compound; space group; functional; result
CeMgCl6 (cerium magnesium chloride); C2/m; r2SCAN+rVV10; "density-of-states mass of conduction electrons 46 m_e; electron effective density of states (Nc) at room temperature 7.9e+21 per cm³; splitting between the lowest and second-lowest conduction bands 0.08 eV; effective hole mass 2.5 m_e; in-plane hole mass 1.9 m_e; hole density-of-states effective mass 4.3 m_e"
half-Heusler TiPtSn; F-43m; DFT (r2SCAN); "density-of-states mass of conduction electrons 1.9 m_e; electron effective density of states (Nc) at room temperature 6.6e+19 per cm³; splitting between the lowest and second-lowest conduction bands 0.00 eV; effective hole mass 1.2 m_e; hole density-of-states effective mass 4.2 m_e; valence band effective density of states Nv at room temperature 2.2e+20 per cm³"
Cu2Mn2O7 (copper manganese oxide); Fdd2; r2SCAN+U; "density-of-states mass of conduction electrons 2.7 m_e; electron effective density of states (Nc) at room temperature 1.1e+20 per cm³; splitting between the lowest CB and the next like-spin CB 0.07 eV; absolute energy difference between the majority- and minority-spin conduction band edges 1.48 eV; effective hole mass 4.7 m_e; hole density-of-states effective mass 6.5 m_e"
LaZn3As3 (lanthanum zinc arsenide); Ama2; DFT (r2SCAN); "density-of-states mass of conduction electrons 1.0 m_e; electron effective density of states (Nc) at room temperature 2.6e+19 per cm³; splitting between the lowest and second-lowest conduction bands 0.04 eV; effective hole mass 0.44 m_e; hole density-of-states effective mass 0.58 m_e; valence band effective density of states Nv at room temperature 1.1e+19 per cm³"
Na6AuF12 (sodium gold fluoride); P-1; DFT (r2SCAN); "density-of-states mass of conduction electrons 16 m_e; electron effective density of states (Nc) at room temperature 1.5e+21 per cm³; splitting between the lowest CB and the next like-spin CB 0.00 eV; absolute energy difference between the majority- and minority-spin conduction band edges 0.02 eV; hole density-of-states effective mass 20 m_e; valence band effective density of states Nv at room temperature 2.2e+21 per cm³"
C3H4N4; P-1; r2SCAN+rVV10; "density-of-states mass of conduction electrons 9.1 m_e; electron effective density of states (Nc) at room temperature 6.9e+20 per cm³; splitting between the lowest and second-lowest conduction bands 0.13 eV; effective hole mass 1.9 m_e; hole density-of-states effective mass 2.7 m_e; valence band effective density of states Nv at room temperature 1.1e+20 per cm³"
Ag2 Ba1 F2 Sr1 Te2; P4mm; DFT (r2SCAN); "density-of-states mass of conduction electrons 0.28 m_e; electron effective density of states (Nc) at room temperature 3.8e+18 per cm³; splitting between the lowest and second-lowest conduction bands 0.58 eV; effective hole mass 0.70 m_e; hole density-of-states effective mass 2.8 m_e; valence band effective density of states Nv at room temperature 1.2e+20 per cm³"
BaMnSn2Se4 (barium manganese tin selenide); Cmcm; r2SCAN+rVV10; "density-of-states mass of conduction electrons 0.67 m_e; electron effective density of states (Nc) at room temperature 1.4e+19 per cm³; splitting between the lowest CB and the next like-spin CB 0.02 eV; effective hole mass 0.23 m_e; hole density-of-states effective mass 0.23 m_e; valence band effective density of states Nv at room temperature 2.7e+18 per cm³"
C10H10F6N2PPd; P-1; r2SCAN+rVV10; "density-of-states mass of conduction electrons 10 m_e; electron effective density of states (Nc) at room temperature 8.5e+20 per cm³; splitting between the lowest and second-lowest conduction bands 1.30 eV; effective hole mass 5.0 m_e; hole density-of-states effective mass 8.7 m_e; valence band effective density of states Nv at room temperature 6.5e+20 per cm³"
BaThV2O8 (barium thorium vanadium oxide); P-3m1; DFT (r2SCAN); "density-of-states mass of conduction electrons 3.9 m_e; electron effective density of states (Nc) at room temperature 1.9e+20 per cm³; splitting between the lowest and second-lowest conduction bands 0.00 eV; effective hole mass 3.1 m_e; hole density-of-states effective mass 5.6 m_e; valence band effective density of states Nv at room temperature 3.4e+20 per cm³"
FrPrSe4 (francium praseodymium selenide); P4/nbm; r2SCAN+rVV10; "density-of-states mass of conduction electrons 1.6 m_e; electron effective density of states (Nc) at room temperature 5.2e+19 per cm³; splitting between the lowest and second-lowest conduction bands 0.36 eV; effective hole mass 0.48 m_e; hole density-of-states effective mass 1.2 m_e; valence band effective density of states Nv at room temperature 3.2e+19 per cm³"
ordered Sr0.25Ca0.75S; P4/mmm; DFT (r2SCAN); "density-of-states mass of conduction electrons 1.0 m_e; electron effective density of states (Nc) at room temperature 2.6e+19 per cm³; splitting between the lowest and second-lowest conduction bands 0.00 eV; effective hole mass 0.90 m_e; hole density-of-states effective mass 1.7 m_e; valence band effective density of states Nv at room temperature 5.4e+19 per cm³"
Cs3KAu2As2 (cesium potassium gold arsenide); Pm; r2SCAN+rVV10; "density-of-states mass of conduction electrons 0.42 m_e; electron effective density of states (Nc) at room temperature 6.7e+18 per cm³; splitting between the lowest and second-lowest conduction bands 0.69 eV; effective hole mass 1.8 m_e; hole density-of-states effective mass 1.9 m_e; valence band effective density of states Nv at room temperature 6.3e+19 per cm³"
C7H15NaO7Te; P21; r2SCAN+rVV10; "density-of-states mass of conduction electrons 2.3 m_e; electron effective density of states (Nc) at room temperature 8.7e+19 per cm³; splitting between the lowest and second-lowest conduction bands 0.34 eV; effective hole mass 4.5 m_e; hole density-of-states effective mass 6.5 m_e; valence band effective density of states Nv at room temperature 4.2e+20 per cm³"
Tl3CeBi2Se6 (thallium cerium bismuth selenide); C2/m; r2SCAN+rVV10; "density-of-states mass of conduction electrons 0.24 m_e; electron effective density of states (Nc) at room temperature 2.9e+18 per cm³; splitting between the lowest CB and the next like-spin CB 0.59 eV; absolute energy difference between the majority- and minority-spin conduction band edges 0.01 eV; hole density-of-states effective mass 21 m_e; valence band effective density of states Nv at room temperature 2.3e+21 per cm³"
C13H15N3S; Cc; r2SCAN+rVV10; "density-of-states mass of conduction electrons 5.2 m_e; electron effective density of states (Nc) at room temperature 2.9e+20 per cm³; splitting between the lowest and second-lowest conduction bands 0.00 eV; effective hole mass 22 m_e; hole density-of-states effective mass 13 m_e; valence band effective density of states Nv at room temperature 1.1e+21 per cm³"
Cu2HgO4; I41/amd; DFT (r2SCAN); "density-of-states mass of conduction electrons 6.1 m_e; electron effective density of states (Nc) at room temperature 3.8e+20 per cm³; splitting between the lowest and second-lowest conduction bands 0.00 eV; effective hole mass 2.2 m_e; hole density-of-states effective mass 3.3 m_e; valence band effective density of states Nv at room temperature 1.5e+20 per cm³"
ZnTiO3; Cmc21; DFT (r2SCAN); "density-of-states mass of conduction electrons 7.2 m_e; electron effective density of states (Nc) at room temperature 4.9e+20 per cm³; splitting between the lowest and second-lowest conduction bands 0.00 eV; effective hole mass 1.9 m_e; hole density-of-states effective mass 2.7 m_e; valence band effective density of states Nv at room temperature 1.1e+20 per cm³"
Sr3CoNbO7 (strontium cobalt niobium oxide); Cm; r2SCAN+U; "density-of-states mass of conduction electrons 1.2 m_e; electron effective density of states (Nc) at room temperature 3.2e+19 per cm³; splitting between the lowest CB and the next like-spin CB 0.92 eV; effective hole mass 1.0 m_e; hole density-of-states effective mass 3.0 m_e; valence band effective density of states Nv at room temperature 1.3e+20 per cm³"
C5H5N6NaO; P21/c; r2SCAN+rVV10; "density-of-states mass of conduction electrons 7.6 m_e; electron effective density of states (Nc) at room temperature 5.3e+20 per cm³; splitting between the lowest and second-lowest conduction bands 0.00 eV; effective hole mass 4.8 m_e; hole density-of-states effective mass 6.8 m_e; valence band effective density of states Nv at room temperature 4.4e+20 per cm³"
H1 O5 P1 U1; Cmce; r2SCAN+U; "density-of-states mass of conduction electrons 14 m_e; electron effective density of states (Nc) at room temperature 1.4e+21 per cm³; splitting between the lowest CB and the next like-spin CB 0.00 eV; effective hole mass 49 m_e; hole density-of-states effective mass 22 m_e; valence band effective density of states Nv at room temperature 2.7e+21 per cm³"
Cs2SrU2O7 (cesium strontium uranium oxide); I4/mmm; r2SCAN+U; "density-of-states mass of conduction electrons 11 m_e; electron effective density of states (Nc) at room temperature 8.7e+20 per cm³; splitting between the lowest CB and the next like-spin CB 0.00 eV; hole density-of-states effective mass 40 m_e; valence band effective density of states Nv at room temperature 6.3e+21 per cm³; energy offset ΔE to the next same-spin valence band 0.00 eV"
Al1 F4 H1 K2; P4/mmm; DFT (r2SCAN); "density-of-states mass of conduction electrons 1.9 m_e; electron effective density of states (Nc) at room temperature 6.6e+19 per cm³; splitting between the lowest and second-lowest conduction bands 2.16 eV; effective hole mass 7.5 m_e; hole density-of-states effective mass 10 m_e; valence band effective density of states Nv at room temperature 8e+20 per cm³"
SrPd2S4; P21/m; DFT (r2SCAN); "density-of-states mass of conduction electrons 0.78 m_e; electron effective density of states (Nc) at room temperature 1.7e+19 per cm³; splitting between the lowest and second-lowest conduction bands 0.96 eV; effective hole mass 1.7 m_e; hole density-of-states effective mass 5.0 m_e; valence band effective density of states Nv at room temperature 2.8e+20 per cm³"
C24H8; Cmc21; r2SCAN+rVV10; "density-of-states mass of conduction electrons 9.2 m_e; electron effective density of states (Nc) at room temperature 7e+20 per cm³; splitting between the lowest and second-lowest conduction bands 0.00 eV; effective hole mass 4.1 m_e; hole density-of-states effective mass 7.5 m_e; valence band effective density of states Nv at room temperature 5.2e+20 per cm³"
AgAuGa2Te4 (silver gold gallium telluride); I-4; r2SCAN+rVV10; "density-of-states mass of conduction electrons 0.042 m_e; electron effective density of states (Nc) at room temperature 2.2e+17 per cm³; splitting between the lowest and second-lowest conduction bands 1.54 eV; effective hole mass 0.31 m_e; hole density-of-states effective mass 0.37 m_e; valence band effective density of states Nv at room temperature 5.6e+18 per cm³"
YCuSe2 (yttrium copper selenide); P-421m; DFT (r2SCAN); "density-of-states mass of conduction electrons 0.36 m_e; electron effective density of states (Nc) at room temperature 5.5e+18 per cm³; splitting between the lowest and second-lowest conduction bands 0.16 eV; effective hole mass 1.0 m_e; hole density-of-states effective mass 1.3 m_e; valence band effective density of states Nv at room temperature 3.7e+19 per cm³"
Lu2CrH6 (lutetium chromium hydride); Fm-3m; DFT (r2SCAN); "density-of-states mass of conduction electrons 0.98 m_e; electron effective density of states (Nc) at room temperature 2.4e+19 per cm³; splitting between the lowest and second-lowest conduction bands 1.15 eV; effective hole mass 4.9 m_e; hole density-of-states effective mass 23 m_e; valence band effective density of states Nv at room temperature 2.8e+21 per cm³"
MnTaO4 (manganese tantalum oxide); P-1; r2SCAN+U; "density-of-states mass of conduction electrons 4.5 m_e; electron effective density of states (Nc) at room temperature 2.4e+20 per cm³; splitting between the lowest CB and the next like-spin CB 0.25 eV; effective hole mass 3.3 m_e; hole density-of-states effective mass 6.6 m_e; valence band effective density of states Nv at room temperature 4.3e+20 per cm³"
NiSnF6; R-3; r2SCAN+U; "density-of-states mass of conduction electrons 0.60 m_e; electron effective density of states (Nc) at room temperature 1.2e+19 per cm³; splitting between the lowest CB and the next like-spin CB 0.98 eV; hole density-of-states effective mass 35 m_e; valence band effective density of states Nv at room temperature 5.2e+21 per cm³; energy offset ΔE to the next same-spin valence band 0.00 eV"
NH4Ni(HCO2)Cl2; C2/c; r2SCAN+U+rVV10; "density-of-states mass of conduction electrons 7.9 m_e; electron effective density of states (Nc) at room temperature 5.5e+20 per cm³; splitting between the lowest CB and the next like-spin CB 0.00 eV; absolute energy difference between the majority- and minority-spin conduction band edges 1.44 eV; effective hole mass 1.7 m_e; hole density-of-states effective mass 1.6 m_e"
SrLa2SnN4 (strontium lanthanum tin nitride); Cmcm; DFT (r2SCAN); "density-of-states mass of conduction electrons 0.34 m_e; electron effective density of states (Nc) at room temperature 5.1e+18 per cm³; splitting between the lowest and second-lowest conduction bands 0.73 eV; effective hole mass 2.4 m_e; hole density-of-states effective mass 3.7 m_e; valence band effective density of states Nv at room temperature 1.8e+20 per cm³"